Computed values

We ran RPBE on r²SCAN geometries on potassium impurity atoms dissolved in ZrC (#225) (element-rich limits at μ_i = μ_i(pure element) or where a vacancy formation energy reaches zero, other compounds neglected) (remark: the same calculation in r2SCAN missed its lab check; this route is in doubt) and found that its equilibrium activation energy of diffusion by Zr vacancies, from its most stable site (Zr-rich) is 6.86 eV and its equilibrium activation energy of diffusion by Zr vacancies, from its most stable site (C-rich) is 5.98 eV.